DFT results

1. ZnPbSbAs in Cc, monoclinic: r²SCAN+rVV10 atomic volume 29 Å^3/atom